Calculated properties

formula & case & functional & remark & passivation reaction energy (negative if exothermic) exchanging atoms with rhombohedral Sb and Ge (Fermi level at mid-gap of Ge) [eV] \\
\hline
Ge dangling bond (backed by three O) with Sb in place of the Ge near the interface of GeO2 on Ge(001) & a-GeO2 side of interface 2, d = 3.6 Å & r²SCAN & one site in one model; a nearby site is lower; a lower state of another sort isn't counted; not checked against measurements & -0.66 \\